DFT results

Calculations on a Cr substitutional on Cu in CuAl2 (I4/mcm) with DFT-PBEsol (remark: not checked against measurements; it's magnetic in only some functionals) yield a formation energy above that of the most favorable Cr site, at the Cu-rich extreme where the formation energy of a native defect falls to zero of 0.50 eV, a formation energy above that of the most favorable Cr site, at the Al-rich extreme where the formation energy of a native defect falls to zero of 0.00 eV and a formation energy relative to the most stable Cr site, at the midpoint of the chemical potential range of 0.00 eV.

Calculations on an O atom (bonded to 1 In and 3 Zn; 2.42 Å from the defect) at interstitial H (charge -1; as H on metal; nearest metals In at 1.9 Å, In at 2.0 Å, Zn at 2.2 Å, Ga at 3.2 Å and Zn at 3.3 Å) in amorphous InGaZnO4 of low density (5.53 g/cm³) with LAK on r2SCAN geometries (remark: such values missed their lab check; a learned potential made the glass; usually not the lowest form at this charge) yield a ¹⁷O quadrupole coupling C_Q (eQV_zz/h) of 3.13 MHz.

With HSE06-D3(BJ)//r2SCAN+rVV10, we obtain for the reaction Ru(tmm)(CO)3 → Ru(tmm)(CO)2* + CO (Ru(tmm)(CO)3 = tricarbonyl(trimethylenemethane)ruthenium) at a full inhibitor layer of bis(dimethylamino)dimethylsilane (bound by SiMe2(NMe2)2 + H* → SiC4H12N* + C2H7N; 0.7 per nm²) on SiOCH model surface of methylated a-SiO2 (2.8 Si-CH3/nm², 1.4 OH/nm²) (slab cell with a surface area of 1.45 nm²) (remark: not checked against measurements; from a constrained structure, not a true saddle; one patch of a glass that a learned potential made; the constraint may raise the top; the slab may have a lower form) a transition-state level, with the zero of energy at the separated reactants of 2.20 eV, an ETS − EIS, with the adsorbed state as initial state (IS) of 2.87 eV and a ΔETS, inhibited minus uninhibited surface, each at its best site of 1.04 eV.

With scalar-relativistic r2SCAN, we obtain for an isolated Ba⁰–Hf⁰ atom pair (lowest-lying state found, unrestricted orbitals) a net unpaired electron count at an internuclear distance of 1.1 Å of 2, a net unpaired electron count at an internuclear distance of 1.2 Å of 2, a net unpaired electron count at an internuclear distance of 1.3 Å of 4, a net unpaired electron count at an internuclear distance of 1.4 Å of 4, a net unpaired electron count at an internuclear distance of 1.5 Å of 4 and a net unpaired electron count at an internuclear distance of 1.6 Å of 4.

Calculations on gaseous H2CS⁺ (doublet, cation of: thioformaldehyde) with ωB97X-D3(BJ) yield a C-S internuclear distance of 1.581 Å, a centre-to-ligand C–H distance of 1.096 Å, a hydrogen–carbon–hydrogen angle of 118 degrees and a H–C–S angle of 121 degrees.

Calculations on gold as a solute on the (0001) face of Ru (P6_3/mmc) (unreconstructed vicinal (01-19) surface with alternating A and B steps, mean terrace width 10.5 Å, Au substituting for an edge Ru atom of the close-packed B step (triangular microfacet), one Au per 8.1 Å of step length) with DFT-PBEsol yield a Δz above the unrelaxed step-edge atoms of 0.12 Å, a signed horizontal distance from the ideal, unrelaxed step edge (downhill positive) of 0.00 Å and a shortest Au-Ru interatomic distance of 2.75 Å.

With r2SCAN on HSE06 geometries, we obtain for a defect pair of Co at an interstitial site and substitutional C in Si (spin-1/2 center with charge 0 and roughly C_2v symmetry) a combined contribution of all carbon atoms to the net spin magnetisation of -0.03 electrons, a combined contribution of all cobalt atoms to the net spin magnetisation of 1.00 electrons and a combined contribution of all silicon atoms to the net spin magnetisation of 0.03 electrons.

With HISS, we obtain for H interstitial near the interfaces of HfO2 on SiO2 on Si(001) (6.5 Å into Si from interface 1, upper Si(001)/SiO2 interface, 2 Si bonds at q = +1, 1 Si bonds at q = -1) (remark: one site in one model; a metastable level in HSE06; its depth differs with its charge; the same calculation in HSE06 missed its lab check) an ε(+1/0) − E_VBM, Si of 1.16 eV.

With r2SCAN + T-matrix and Boltzmann transport, we obtain for a Ce substitutional on Al in sapphire (Al2O3) (defect charge +1, concentration 1e20 cm⁻³, carrier-phonon scattering not included) (remark: this method missed its lab check on dopants that give free carriers; the defect's scattering is probably a little low; may not be converged in the phonon mesh) a κL (⊥ c, 300 K) of 25.5 W/m·K and a lattice thermal conductivity along the c axis at room temperature of 26.4 W/m·K.

Calculations on a surface N atom (bonded to 4 Al; 0.1 Å below the adsorbate-free surface's top heavy atom; one of 2 alike) beside reacted WF6 (split into F4W (on Al and N) and 2 × F (on Al)) on bare (10-10) face of AlN (at a coverage of 1.08/nm²) with PBEsol ΔSCF on r2SCAN+rVV10 geometries (remark: its lab check passed, but had no case like this; other products may be lower) yield an EB(N 1s) (adsorbate-free surface E_vac = 0, calibrated to one experimental line) of 401.19 eV and a nitrogen 1s core-electron binding energy shift (ΔCEBE) from the same level in the substrate of -0.16 eV.

Calculations on a surface Si atom (bonded to 4 Ni and Si, and to C of the adsorbate; 0.1 Å above the adsorbate-free surface's top heavy atom) beside reacted acetic acid (split into C2H3O (on Ni and Si) and OH (on Si)) on bare NiSi (010) substrate (Pnma axes, b < a, c) (at a coverage of 0.89/nm²) with r2SCAN ΔSCF on r2SCAN+rVV10 geometries (remark: its lab check passed, but had no case like this; the thin slab distorts; the surface is metastable, as it has a lower form; other products may be lower) yield a Si 2p3/2 core-level binding energy (CLBE, Fermi-level reference, aligned to one measured peak) of 98.97 eV, a silicon 2p3/2 core-electron binding energy shift (ΔCEBE) from the same level in the substrate of -0.60 eV, an initial-state contribution to the Si 2p3/2 core-level shift relative to the substrate peak of -0.63 eV and a ΔBE_final(Si 2p3/2) vs. substrate peak of 0.03 eV.

Calculations on the bcc Mo(110) / D513 Pd2Al3(11-20) junction (listed from the bottom up, matched at 11:2 surface cells, strained by up to 0.6%, each crystal's close-packed rows turned from the last one's by 8°) with PBEsol + Landauer transport (remark: the same calculation in r2SCAN missed its lab check on sharp joins of pure metals; an idealized interface) yield a RA product of 2.34 fΩ m², a mean electron reflection probability for incidence from the lower Mo of 77.2 %, a R̄ for electrons incident from the upper Pd2Al3 of 50.4 % and a Landauer conductance per unit cross-sectional area of 0.2731 ×10¹⁵ S/m².

With r2SCAN molecular dynamics, we obtain for one impact of a neutral 5 eV F atom on bare W(110) surface (arriving at 90° to the surface plane, directed at a point 0.1 Å from the highest tungsten atom, line of approach 0.10 Å from top W and 1.48 Å from W 2.1 Å down from the top, target at 0 K, depths beneath the host's outermost atom, negative toward the vacuum) (remark: one trajectory, not a mean) a distance from the projectile to the nearest atom at 41.4 fs of 3.09 Å.

With r2SCAN+rVV10 on rescaled rev-vdW-DF2 geometries, we obtain for C in place of one Ir atom in the top plane of the Ir(100) surface (C relaxes off the site) (remark: the same calculation in rev-vdW-DF2 missed its lab check on pure metals; the real surface reconstructs, unlike this one) a C-on-Ir formation energy E_form (chemical potentials: gas-phase CH4 − 2 H2 for C, elemental solid for Ir) of 1.76 eV and a segregation energy relative to the equivalent site 3.8 Å below the surface (negative if this site is favored) of -2.86 eV.

With DFT-r2SCAN, we obtain for C on Si's site next to C on Si's site in β-Si3N4 (P63/m) (charge -4, C1 but nearly Cs symmetry, local vibrational mode: the 3rd highest of 5 found about its light atoms) (remark: the structure may be metastable in r2SCAN; further local modes may be missing; may lie within the host's longitudinal optical band) a change in harmonic wavenumber when both of the defect's carbon-12 atoms are replaced by carbon-13 of -24.3 1/cm.

With DFT (LDA), we obtain for ZrO2 with the monoclinic P21/c structure and 6.25% cationic substitution by Ce (lattice-matched to the polar phase's (001) plane under -2% biaxial strain, own minimum-energy orientation, cation disorder from a single Zr30Ce2O64 SQS) (remark: not checked against measurements) a short lattice constant of the pseudocubic cell of 4.942 Å, an intermediate-length cell edge in the pseudocubic setting of 5.124 Å and a maximum pseudocubic lattice parameter of 5.345 Å.

With LAK ΔSCF on r2SCAN geometries, we obtain for an O atom (of a hydroxyl; neighbours Ga at 1.98 Å (which has 3 O), In at 2.28 Å (5 O), In at 2.30 Å (6 O); H at 1.009 Å; 1.01 Å from the defect) at interstitial H (charge -1; as a hydroxyl; nearest metals Ga at 2.4 Å, In at 2.7 Å, In at 2.8 Å, In at 2.8 Å and In at 3.2 Å) in amorphous In-Ga-O with In:Ga = 2:1 (remark: a learned potential made the glass; it may ionize in a larger cell; metals trap two of the electrons, and in HSE06 such forms are almost never as stable as charge +1; without the cell's charged background, about 0.2 eV higher per unit of positive charge) an O 1s core-level binding energy shift relative to the O average in the defect-free film of 1.31 eV.

Calculations on the intermediate for Ge-O bond breaking in wet etching of GeO2 by aqueous OH⁻ (cluster model Ge(OH)3-OGe(OH)3) (3 further explicit waters, etchant at 1 mol/L, associative path; at this point: adduct) with ωB97M-V/SMD//B3LYP-D4 yield a Wiberg bond order (WBO) of the germanium–oxygen bond to the leaving group of 0.53, a partial charge on the central Ge from IAO population analysis of 1.71 e and a leaving O atom charge (IAO) of -0.94 e.

Calculations on a Cl atom (bonded to Ti; one of 2 alike) of gaseous dichlorobis(cyclopentadienyl)titanium (TiCp2Cl2) (one molecule in free space) with RPBE ΔSCF on r2SCAN+rVV10 geometries yield a Cl 2p3/2 core ionization energy (vacuum-level reference, calibrated using one measured peak) of 203.73 eV and a ΔBE(Cl 2p3/2) vs. Cl bonded to H in HCl(g) of -3.66 eV.

Calculations on the etch step (*Ge)2(*SiF)GeF + F2(g) → (*Ge)(*SiF)GeF2 + *GeF (F2 breaking the Ge-Ge back bond) on Si0.5Ge0.5(100)-(2×1), with one F on each dimer atom (1.22 nm² cell) with r2SCAN+rVV10 (remark: not checked against measurements; one random arrangement of the alloy) yield an adsorption energy of the unreacted molecule (negative = exothermic) of -0.24 eV and a reaction energy from the separated reactants to the product of -5.85 eV.

With DFT-r2SCAN, we obtain for an O atom (bonded to 1 In and 2 Ga; 3.72 Å from the defect) at interstitial H (charge +1; as a hydroxyl; nearest metals Ga at 2.4 Å, Ga at 2.7 Å, In at 2.8 Å, Ga at 3.1 Å and Ga at 3.4 Å) in non-crystalline In–Ga–Zn oxide with [In]:[Ga]:[Zn] = 3:2:1 (remark: not checked against measurements; a learned potential made the glass; without the cell's charged background, about 0.2 eV higher per unit of positive charge; with the core hole its sign may differ) an initial-state contribution to the O 1s binding energy shift from the average over O atoms in the defect-free film of 0.41 eV and a change in the atom's initial-state O 1s binding energy on introducing the defect of 0.42 eV.

With r2SCAN+rVV10, we obtain for the reaction [C2H5O]* + HfI4 → I* + [C2H5O]HfI3 at a full inhibitor layer of ethanol (bound by EtOH + OH* → C2H5O* + H2O; 5.9 per nm²), less one molecule per cell, on amorphous HfO2 with 6.7 OH per nm² (1.19 nm² cell) (remark: not checked against measurements; one patch of a glass that a learned potential made) a ΔE_rxn (separated reactants → separated products) of -0.52 eV.

With r2SCAN+rVV10, we obtain for NaCl-type Al0.75Sc0.25N with zinc substituting for 12.5% of the cations and charge-balancing vacancies at 4.17% of the nitrogen positions (fully relaxed Al30Sc12Zn6N46 supercell, one special quasi-random structure) a unit-cell volume per cation site of 18.61 Å^3.

Calculations on interstitial H near the Si(001)/Si3N4 interface (0.2 Å into Si from interface 2, 1 N bond(s) at q = +1, 1 Si bond(s) at q = -1) with DFT-HSE06 (remark: one site in one model; one charge is only metastable; includes a wider rearrangement of the stack; its depth differs with its charge; this method missed its lab check; includes rebonding) yield a total mass-weighted displacement, +1/0 of 10.1 amu^½ Å.